{"formula": "h-BN", "sg": "P63/mmc", "case": "Si on B's site next to a vacancy of B, at the measured lattice, charge -3, spin 1/2, about C1 symmetry", "xc": "PBEsol on HSE06 geometries", "total spin population on the B atoms [electrons]": 0.20, "total spin population on the N atoms [electrons]": 0.30, "total spin population on the Si atoms [electrons]": 0.50}
{"formula": "sinoite (Si2N2O)", "case": "boron substitutional on silicon next to a carbon substitutional on nitrogen, charge -1, spin 1/2, about C1 symmetry", "xc": "hybrid DFT (HSE06)", "total spin population on the B atoms [electrons]": 0.00, "total spin population on the C atoms [electrons]": 0.79, "total spin population on the N atoms [electrons]": 0.08, "total spin population on the O atoms [electrons]": 0.07, "total spin population on the Si atoms [electrons]": 0.06}
{"formula": "wurtzite GaN", "sg": "P63mc", "case": "B on Ga's site next to Fe on Ga's site, charge 0, spin 5/2, about C1 symmetry", "xc": "PBEsol on HSE06 geometries", "total spin population on the B atoms [electrons]": 0.01, "total spin population on the Fe atoms [electrons]": 3.83, "total spin population on the Ga atoms [electrons]": 0.16, "total spin population on the N atoms [electrons]": 0.99}